Computed values

When orthorhombic K1 Na2 P1 (No. 59) is calculated with HSE03 (remark: doubtful), the orientationally averaged effective hole mass (harmonic average) is 0.422 m_0.
When monoclinic As1 Cd1 Hg1 I3 Zn1 (No. 6) is calculated with PBEsol+D3(BJ), the orientationally averaged effective hole mass (harmonic average) is 0.401 m_0.
We ran HSE06 on ZnPb3Sn2Te6 (C2/m) (remark: doubtful) and found that its orientationally averaged effective hole mass (harmonic average) is 0.113 m_0.
We ran AK13 on tetragonal Ag1 Na1 Si1 Te4 Zn1 (No. 82) (remark: doubtful) and found that its orientationally averaged effective hole mass (harmonic average) is 0.591 m_0.
When monoclinic Al1 In4 P2 Sb3 (No. 8) is calculated with r2SCAN+D3(BJ), the orientationally averaged effective hole mass (harmonic average) is 0.113 m_0 and the mixing enthalpy with respect to Imm2 In4AlSb5 and Imm2 In4AlP5 is 35.26 meV per atom.
When tetragonal Cl1 Sb1 Sr4 Te2 (No. 139) is calculated with rVV10, the orientationally averaged effective hole mass (harmonic average) is 0.427 m_0.
We ran SOGGA on orthorhombic Lu1 O4 Ta1 (No. 36) and found that its orientationally averaged effective hole mass (harmonic average) is 1.852 m_0.
We ran r2SCAN on orthorhombic Mg4 S5 Sn1 (No. 71) and found that its orientationally averaged effective hole mass (harmonic average) is 0.228 m_0.
We ran r2SCAN on BeMg2Zn2Te5 (R3m) and found that its orientationally averaged effective hole mass (harmonic average) is 0.340 m_0.
When tetragonal Ag1 Cr2 O8 Sc1 (No. 119) is calculated with r2SCAN, the orientationally averaged effective hole mass (harmonic average) is 2.243 m_0.
We ran r2SCAN on orthorhombic Ba1 Ca1 F6 Hg1 (No. 44) (remark: doubtful) and found that its orientationally averaged effective hole mass (harmonic average) is 7.886 m_0.
When rhombohedral N2 Si1 Zn1 (No. 160) is calculated with r2SCAN, the orientationally averaged effective hole mass (harmonic average) is 0.683 m_0.
We ran r2SCAN+rVV10 on rhombohedral Ge1 S6 Sn2 (No. 148) (remark: doubtful) and found that its orientationally averaged effective hole mass (harmonic average) is 1.469 m_0.
We ran HLE16 on Ba5Se4Te (Immm) and found that its orientationally averaged effective hole mass (harmonic average) is 0.837 m_0.
We ran mBEEF on orthorhombic Cd1 Hg1 Mg2 S2 Se2 (No. 25) (remark: doubtful) and found that its orientationally averaged effective hole mass (harmonic average) is 0.489 m_0.
When hexagonal Fr1 O2 Y1 (No. 194) is calculated with r2SCAN+D3(BJ)-ATM, the orientationally averaged effective hole mass (harmonic average) is 0.911 m_0.
We ran GLLB-SC on rhombohedral F2 H1 Tl1 (No. 166) and found that its orientationally averaged effective hole mass (harmonic average) is 3.902 m_0.
When ZnBr3 (C2) is calculated with PBEsol, the orientationally averaged effective hole mass (harmonic average) is 1.891 m_0, the Voigt–Reuss–Hill shear modulus is 3.99 GPa, the VRH Young's modulus is 9.51 GPa, the polycrystalline Poisson's ratio ν (Hill average) is 0.192 and the polycrystalline longitudinal sound velocity is 1.643 km/s.
When trigonal Ca2 N2 Sr1 (No. 164) is calculated with GLLB-SC, the orientationally averaged effective hole mass (harmonic average) is 1.886 m_0.
We ran PBEsol on trigonal Mg1 S2 Te4 Zn5 (No. 156) and found that its orientationally averaged effective hole mass (harmonic average) is 0.268 m_0, its Voigt–Reuss–Hill shear modulus is 21.24 GPa, its VRH Young's modulus is 56.13 GPa, its elastic stiffness coefficient c11 is 85.17 GPa and its elastic stiffness coefficient c12 is 35.74 GPa.
We ran LDA on monoclinic Br4 Cd1 K2 (No. 12) (remark: doubtful: it relaxed to a cell whose proportions differ from the given one's by over 8%) and found that its orientationally averaged effective hole mass (harmonic average) is 1.098 m_0, its Voigt–Reuss–Hill shear modulus is 12.35 GPa, its VRH Young's modulus is 31.79 GPa, its polycrystalline Poisson's ratio ν (Hill average) is 0.287, its polycrystalline longitudinal sound velocity is 3.142 km/s and its transverse sound velocity vt of the polycrystalline aggregate is 1.718 km/s.
When Cs2K3NaH4Br2 (Amm2) is calculated with LDA (remark: doubtful), the orientationally averaged effective hole mass (harmonic average) is 1.766 m_0.
When trigonal Cd5 Se2 Te4 Zn1 (No. 156) is calculated with AM05 (remark: doubtful: the gap is so narrow that the bands may be inverted), the orientationally averaged effective hole mass (harmonic average) is 0.149 m_0.
We ran HISS on orthorhombic Ba1 Ca2 Sr1 Te6 Zn2 (No. 38) and found that its orientationally averaged effective hole mass (harmonic average) is 0.398 m_0, its highest Γ-point phonon frequency of the simulation cell is 203.4 cm^-1 and its mixing enthalpy with respect to Cmcm BaCaZnTe3 and Cmcm SrCaZnTe3 is 2.310 meV per atom.